compound & case & functional & remark & result \\
\hline
electron-attachment-induced H$_{2}$O loss from gas-phase InH$_{2}$(OH$_{2}$) giving InH$_{2}$⁻ & - & r²SCAN-D4//ωB97X-D3(BJ) & not checked against measurements & E$_{th}$ (thermochemical, 0 K) -0.92 eV \\
a-SiO$_{2}$ slab with 4.1 surface OH per nm² & reaction [C3H8Si]H* + RuO4 → [C3H8Si]ORuO2(OH)* at a full inhibitor layer of (dimethylamino)trimethylsilane (bound by SiMe3(NMe2) + H* → SiC3H9* + C2H7N; 2.8 per nm²), less one molecule per cell,, surface cell area 1.45 nm² & HSE06-D3(BJ)//r²SCAN+rVV10 & not checked against measurements; one patch of a glass that a learned potential made; the slab has a lower form & transition-state energy referenced to the reactants at infinite separation 0.83 eV; activation energy from the adsorbed state 1.35 eV; ΔE, separated reactants → adsorbed products -1.46 eV \\